First-principles data

According to r2SCAN+DMFT at 600 K with a fixed double counting, La4Co5Ru (C2/m) (double counting: fixed, bands: r2scan, kelvin: 600) has a magnetic-ion character at the poorer band edge in DMFT, set to 0 if gapless or if a wide band determines the gap of 0.00 %.
At the r2SCAN+DMFT at 600 K with a fixed double counting level, Mn2Ni2SiAs (R3m, No. 160) (double counting: fixed, kelvin: 600) shows a magnetic-ion character at the poorer band edge in DMFT, set to 0 if gapless or if a wide band determines the gap of 0.00 %.
At the PBEsol+DMFT at 600 K with a fixed double counting level, Mn2Nb9S6 (P-62m, No. 189) (double counting: fixed, bands: pbesol, kelvin: 600) shows a magnetic-ion character at the poorer band edge in DMFT, set to 0 if gapless or if a wide band determines the gap of 0.00 %.
At the r2SCAN+DMFT at 600 K with a fixed double counting level, VMn2Co3B3 (Pmma, No. 51) (double counting: fixed, bands: r2scan, kelvin: 600) shows a magnetic-ion character at the poorer band edge in DMFT, set to 0 if gapless or if a wide band determines the gap of 0.00 %.
According to r2SCAN+DMFT at 600 K with a fixed double counting, Pd9Pb (Cmmm, No. 65) (double counting: fixed, bands: r2scan, kelvin: 600) has a magnetic-ion character at the poorer band edge in DMFT, set to 0 if gapless or if a wide band determines the gap of 0.00 %.
According to PBEsol+DMFT at 600 K with a fixed double counting, CoPdAs (P-62m, No. 189) has a magnetic-ion character at the poorer band edge in DMFT, set to 0 if gapless or if a wide band determines the gap of 0.00 %.
At the r2SCAN+DMFT at 600 K level, Nb2VO3 (P4/mmm) (double counting: following, bands: r2scan, kelvin: 600) shows a magnetic-ion character at the poorer band edge in DMFT, set to 0 if gapless or if a wide band determines the gap of 0.00 %.
At the r2SCAN+DMFT at 600 K with a fixed double counting level, MoCr3C2 (P-3m1, No. 164) (double counting: fixed, bands: r2scan, kelvin: 600) shows a magnetic-ion character at the poorer band edge in DMFT, set to 0 if gapless or if a wide band determines the gap of 0.00 %.
At the r2SCAN+DMFT at 600 K with a fixed double counting level, PdVSe4 (P-3m1) (double counting: fixed, bands: r2scan, kelvin: 600) shows a magnetic-ion character at the poorer band edge in DMFT, set to 0 if gapless or if a wide band determines the gap of 0.00 %.
At the r2SCAN+DMFT at 600 K level, K3SrNb2Mo2O12 (C2/c, No. 15) (double counting: following, bands: r2scan, kelvin: 600) shows a magnetic-ion character at the poorer band edge in DMFT, set to 0 if gapless or if a wide band determines the gap of 0.00 %.
At the PBEsol+DMFT at 600 K with a fixed double counting level, V7Mn8Si (R3m, No. 160) shows a magnetic-ion character at the poorer band edge in DMFT, set to 0 if gapless or if a wide band determines the gap of 0.00 % and a site-averaged persistent magnetic moment μ_Mn in DMFT of 0.80 Bohr magnetons.
At the PBEsol+DMFT at 600 K with a fixed double counting level, W2Mo2Fe3 (P6/mmm, No. 191) shows a magnetic-ion character at the poorer band edge in DMFT, set to 0 if gapless or if a wide band determines the gap of 0.00 %.
According to r2SCAN+DMFT at 600 K with U = 3.2 eV and J = 0.39 eV, In4Os3TcO14 (R-3m, No. 166) (u: 3.2, j: 0.39, double counting: following, bands: r2scan, kelvin: 600) has a magnetic-ion character at the poorer band edge in DMFT, set to 0 if gapless or if a wide band determines the gap of 0.00 %.
At the r2SCAN+DMFT at 600 K with a fixed double counting level, Hf2FeRh2Sn2 (P-4m2, No. 115) (double counting: fixed, bands: r2scan, kelvin: 600) shows a magnetic-ion character at the poorer band edge in DMFT, set to 0 if gapless or if a wide band determines the gap of 0.00 %.
According to r2SCAN+DMFT at 600 K with a fixed double counting, Li3Ti3SbTe4 (R3m) (double counting: fixed, bands: r2scan, kelvin: 600) has a magnetic-ion character at the poorer band edge in DMFT, set to 0 if gapless or if a wide band determines the gap of 0.00 %.
According to PBEsol+DMFT at 600 K, NaCa3RuO6 (R-3c) (double counting: following, bands: pbesol, kelvin: 600) has a magnetic-ion character at the poorer band edge in DMFT, set to 0 if gapless or if a wide band determines the gap of 50 %.